First-principles data

With DFT-r2SCAN, we obtain for an O atom (bonded to 2 Ga and 2 Zn; 3.09 Å from the defect) at an O vacancy holding one H (charge +1; as H on metal; the missing O was bonded to 2 In and 1 Ga; nearest metals In at 2.0 Å, In at 2.4 Å, Ga at 2.4 Å, Ga at 3.2 Å and Zn at 3.5 Å) in amorphous indium gallium zinc oxide with an atomic ratio of In:Ga:Zn = 3:1:2 (remark: not checked against measurements; a learned potential made the glass; without the cell's charged background, about 0.2 eV higher per unit of positive charge; with the core hole its sign may differ) an initial-state O 1s binding-energy shift (relative to its element's mean in the defect-free film) of 0.43 eV and an initial-state O 1s binding-energy shift (relative to the same atom without the defect) of 0.01 eV. Calculations on an O atom (bonded to 3 Ga; 2.93 Å from the defect) at an O vacancy (charge +2; the missing O was bonded to 3 Ga; nearest metals Ga at 2.0 Å, Ga at 2.1 Å, Ga at 2.7 Å, Ga at 3.0 Å and Ga at 3.0 Å) in amorphous Ga2O3 with DFT-r2SCAN (remark: not checked against measurements; a learned potential made the glass; without the cell's charged background, about 0.2 eV higher per unit of positive charge; with the core hole its sign may differ) yield an initial-state O 1s binding-energy shift (relative to its element's mean in the defect-free film) of 0.42 eV and an initial-state O 1s binding-energy shift (relative to the same atom without the defect) of 0.32 eV. With DFT-r2SCAN, we obtain for an O atom (bonded to 1 In and 2 Ga; 3.92 Å from the defect) at interstitial H (charge -1; as a hydroxyl; nearest metals In at 2.7 Å, In at 2.8 Å, In at 2.8 Å, Ga at 2.8 Å and Ga at 2.9 Å) in low-density amorphous InGaZnO4 (4.75 g/cm³) (remark: not checked against measurements; a learned potential made the glass; it may ionize in a larger cell; metals trap two of the electrons, and in HSE06 such forms are almost never as stable as charge +1; includes a lasting rearrangement of the glass; without the cell's charged background, about 0.2 eV higher per unit of positive charge; with the core hole its sign may differ) an initial-state O 1s binding-energy shift (relative to its element's mean in the defect-free film) of -0.29 eV and an initial-state O 1s binding-energy shift (relative to the same atom without the defect) of -0.18 eV. Calculations on an O atom (bonded to 2 In and 1 Ga; 2.95 Å from the defect) at an O vacancy holding one H (charge +1; as H on metal; the missing O was bonded to 3 In and 1 Ga; nearest metals In at 2.1 Å, In at 2.4 Å, In at 2.5 Å, Ga at 3.2 Å and Ga at 3.4 Å) in amorphous indium-gallium oxide (3:1 In:Ga) with DFT-r2SCAN (remark: not checked against measurements; a learned potential made the glass; includes a lasting rearrangement of the glass; without the cell's charged background, about 0.2 eV higher per unit of positive charge; with the core hole its sign may differ) yield an initial-state O 1s binding-energy shift (relative to its element's mean in the defect-free film) of -0.07 eV and an initial-state O 1s binding-energy shift (relative to the same atom without the defect) of 0.10 eV. With DFT-r2SCAN, we obtain for an O atom (bonded to 1 In and 3 Zn; 2.83 Å from the defect) at an O vacancy (charge +2; the missing O was bonded to 4 Zn; nearest metals Zn at 1.7 Å, Zn at 2.1 Å, Zn at 2.9 Å, Zn at 2.9 Å and Zn at 3.0 Å) in amorphous indium-zinc oxide (1:5 In:Zn) (remark: not checked against measurements; a learned potential made the glass; without the cell's charged background, about 0.2 eV higher per unit of positive charge; with the core hole its sign may differ) an initial-state O 1s binding-energy shift (relative to its element's mean in the defect-free film) of 0.46 eV and an initial-state O 1s binding-energy shift (relative to the same atom without the defect) of 0.48 eV. Calculations on an O atom (bonded to 2 In and 2 Zn; to 3 In and 2 Zn without the defect; 2.62 Å from the defect) at an O vacancy holding two H (charge +2; as one H on metal and a hydroxyl; the missing O was bonded to 3 In and 1 Zn; nearest metals In at 2.0 Å, In at 2.5 Å, In at 2.6 Å, Zn at 2.6 Å and In at 3.6 Å) in amorphous indium gallium zinc oxide with an atomic ratio of In:Ga:Zn = 5:1:3 with DFT-r2SCAN (remark: not checked against measurements; a learned potential made the glass; without the cell's charged background, about 0.2 eV higher per unit of positive charge; with the core hole its sign may differ) yield an initial-state O 1s binding-energy shift (relative to its element's mean in the defect-free film) of 0.36 eV and an initial-state O 1s binding-energy shift (relative to the same atom without the defect) of 0.53 eV. Calculations on an O atom (bonded to 2 In and 2 Zn; 3.76 Å from the defect) at an O vacancy holding one H (charge -1; as H on metal; the missing O was bonded to 1 In, 1 Ga and 2 Zn; nearest metals Ga at 1.5 Å, In at 1.9 Å, Zn at 2.2 Å, In at 3.0 Å and In at 3.6 Å) in amorphous In-Ga-Zn oxide (In:Ga:Zn = 2:1:2) with DFT-r2SCAN (remark: not checked against measurements; a learned potential made the glass; metals trap two of the electrons, and in HSE06 such forms are almost never as stable as charge +1; without the cell's charged background, about 0.2 eV higher per unit of positive charge; with the core hole its sign may differ) yield an initial-state O 1s binding-energy shift (relative to its element's mean in the defect-free film) of 0.01 eV and an initial-state O 1s binding-energy shift (relative to the same atom without the defect) of -0.11 eV. With DFT-r2SCAN, we obtain for an O atom (neighbours Zn at 1.93 Å (which has 4 O), Zn at 1.96 Å (4 O), Zn at 2.01 Å (4 O), In at 2.22 Å (6 O)) in amorphous indium-zinc oxide (1:1 In:Zn) (melt-quench model no. 3, without defects) (remark: not checked against measurements; a learned potential made the glass) an initial-state O 1s binding-energy shift (relative to its element's mean in the defect-free film) of -0.21 eV. With DFT-r2SCAN, we obtain for an O atom (bonded to 1 In, 1 Ga and 2 Zn; 3.27 Å from the defect) at an O vacancy holding one H (charge -1; as H on metal; the missing O was bonded to 1 Ga and 2 Zn; nearest metals Zn at 1.6 Å, Zn at 1.7 Å, Zn at 2.1 Å, Zn at 2.2 Å and Zn at 3.3 Å) in amorphous indium gallium zinc oxide with an atomic ratio of In:Ga:Zn = 1:1:4 (remark: not checked against measurements; a learned potential made the glass; it may ionize in a larger cell; metals trap two of the electrons, and in HSE06 such forms are almost never as stable as charge +1; includes a lasting rearrangement of the glass; without the cell's charged background, about 0.2 eV higher per unit of positive charge; with the core hole its sign may differ) an initial-state O 1s binding-energy shift (relative to its element's mean in the defect-free film) of 0.40 eV and an initial-state O 1s binding-energy shift (relative to the same atom without the defect) of -0.34 eV. Calculations on an O atom (bonded to 2 In and 1 Ga; 3.11 Å from the defect) at an O vacancy holding one H (charge -1; as H on metal; the missing O was bonded to 2 In and 1 Ga; nearest metals Ga at 1.7 Å, In at 2.3 Å, In at 2.4 Å, Ga at 3.1 Å and In at 3.2 Å) in amorphous In-Ga oxide (In:Ga = 1:1) with DFT-r2SCAN (remark: not checked against measurements; a learned potential made the glass; metals trap two of the electrons, and in HSE06 such forms are almost never as stable as charge +1; without the cell's charged background, about 0.2 eV higher per unit of positive charge; with the core hole its sign may differ) yield an initial-state O 1s binding-energy shift (relative to its element's mean in the defect-free film) of 0.01 eV and an initial-state O 1s binding-energy shift (relative to the same atom without the defect) of 0.04 eV. With DFT-r2SCAN, we obtain for an O atom (neighbours Ga at 1.90 Å (which has 4 O), In at 2.15 Å (5 O), In at 2.26 Å (5 O), In at 2.30 Å (6 O); 3.95 Å from the defect) at an O vacancy holding one H (charge +1; as H on metal; the missing O was bonded to 2 In, 1 Ga and 1 Zn; nearest metals In at 2.1 Å, Ga at 2.1 Å, In at 2.2 Å, Zn at 2.4 Å and Zn at 3.4 Å) in amorphous indium gallium zinc oxide with an atomic ratio of In:Ga:Zn = 4:1:1 (remark: not checked against measurements; a learned potential made the glass; without the cell's charged background, about 0.2 eV higher per unit of positive charge; with the core hole its sign may differ) an initial-state O 1s binding-energy shift (relative to its element's mean in the defect-free film) of 0.70 eV and an initial-state O 1s binding-energy shift (relative to the same atom without the defect) of 0.74 eV. Calculations on an O atom (bonded to 3 In and 1 Ga; 3.15 Å from the defect) at interstitial H (charge +1; as a hydroxyl; nearest metals Ga at 2.4 Å, In at 2.4 Å, Ga at 2.6 Å, Ga at 2.6 Å and In at 2.8 Å) in amorphous In-Ga oxide (In:Ga = 2:1) with DFT-r2SCAN (remark: not checked against measurements; a learned potential made the glass; includes a lasting rearrangement of the glass; without the cell's charged background, about 0.2 eV higher per unit of positive charge; with the core hole its sign may differ) yield an initial-state O 1s binding-energy shift (relative to its element's mean in the defect-free film) of 0.26 eV and an initial-state O 1s binding-energy shift (relative to the same atom without the defect) of -0.13 eV. With DFT-r2SCAN, we obtain for an O atom (bonded to 3 In and 1 Ga; 3.20 Å from the defect) at interstitial H (charge -1; as a hydroxyl; nearest metals Ga at 2.3 Å, In at 2.5 Å, In at 2.5 Å, In at 2.8 Å and Ga at 2.9 Å) in amorphous indium gallium zinc oxide with an atomic ratio of In:Ga:Zn = 3:1:1 (remark: not checked against measurements; a learned potential made the glass; it may ionize in a larger cell; metals trap two of the electrons, and in HSE06 such forms are almost never as stable as charge +1; includes a lasting rearrangement of the glass; without the cell's charged background, about 0.2 eV higher per unit of positive charge; with the core hole its sign may differ) an initial-state O 1s binding-energy shift (relative to its element's mean in the defect-free film) of 0.02 eV and an initial-state O 1s binding-energy shift (relative to the same atom without the defect) of 0.06 eV. Calculations on an O atom (neighbours Ga at 1.94 Å (which has 4 O), Ga at 1.94 Å (4 O), Zn at 2.11 Å (4 O), In at 2.24 Å (5 O); 3.72 Å from the defect) at an O vacancy (charge +2; the missing O was bonded to 2 In, 1 Ga and 1 Zn; nearest metals Ga at 2.1 Å, In at 2.3 Å, Zn at 2.5 Å, In at 2.7 Å and Ga at 3.6 Å) in amorphous In-Ga-Zn oxide (In:Ga:Zn = 1:3:2) with DFT-r2SCAN (remark: not checked against measurements; a learned potential made the glass; includes a lasting rearrangement of the glass; without the cell's charged background, about 0.2 eV higher per unit of positive charge; with the core hole its sign may differ) yield an initial-state O 1s binding-energy shift (relative to its element's mean in the defect-free film) of 0.88 eV and an initial-state O 1s binding-energy shift (relative to the same atom without the defect) of 0.98 eV. With DFT-r2SCAN, we obtain for an O atom (bonded to 3 In and 1 Ga; 2.46 Å from the defect) at an O vacancy (charge 0; the missing O was bonded to 1 In, 2 Ga and 1 Zn; nearest metals Ga at 1.6 Å, In at 1.7 Å, Ga at 2.5 Å, Zn at 2.6 Å and In at 3.8 Å) in amorphous indium gallium zinc oxide with an atomic ratio of In:Ga:Zn = 1:2:1 (remark: not checked against measurements; a learned potential made the glass; with the core hole its sign may differ) an initial-state O 1s binding-energy shift (relative to its element's mean in the defect-free film) of 0.90 eV and an initial-state O 1s binding-energy shift (relative to the same atom without the defect) of 0.14 eV. Calculations on an O atom (bonded to 3 In; 3.20 Å from the defect) at an O vacancy (charge +2; the missing O was bonded to 2 In and 1 Zn; nearest metals In at 2.1 Å, Zn at 2.2 Å, In at 2.6 Å, In at 3.3 Å and In at 3.4 Å) in amorphous indium gallium zinc oxide with an atomic ratio of In:Ga:Zn = 10:1:1 with DFT-r2SCAN (remark: not checked against measurements; a learned potential made the glass; without the cell's charged background, about 0.2 eV higher per unit of positive charge; with the core hole its sign may differ) yield an initial-state O 1s binding-energy shift (relative to its element's mean in the defect-free film) of 0.20 eV and an initial-state O 1s binding-energy shift (relative to the same atom without the defect) of 0.19 eV.